Computed values

1. AgFeS2 (I-42d): r2SCAN meta-GGA ΔHf -0.44 eV/atom
2. CuBe2O2F (R-3m): r2SCAN+U ΔHf -2.54 eV/atom
3. Co3Ge7 (Im-3m): r2SCAN meta-GGA ΔHf 0.04 eV/atom
4. NaMg7Fe4H24 (P-43m): r2SCAN meta-GGA ΔHf -0.27 eV/atom
5. Zr4B2C2O (P-3m1): DFT (PBEsol) ΔHf -1.41 eV/atom
6. defect chalcopyrite CdAl2S4 (I-4): r2SCAN meta-GGA ΔHf -1.16 eV/atom
7. ZnAl2SnAs4 (I-4): r2SCAN meta-GGA ΔHf -0.44 eV/atom
8. ZnAl2Te4 (I-4): r2SCAN meta-GGA ΔHf -0.58 eV/atom